First-principles data

According to r2SCAN+rVV10, KSn4S8 in C2/m has a heat of formation of -0.64 eV/atom.
At the HSE06 hybrid DFT level, Bi2TiO5 in Cmc2_1 shows a heat of formation of -1.92 eV/atom.
At the r2SCAN+rVV10 level, Ta3Te4Se2 in C2/m shows a heat of formation of -0.59 eV/atom.
According to r2SCAN meta-GGA, LiLa3MnO7 in P2_1/m has a heat of formation of -3.18 eV/atom.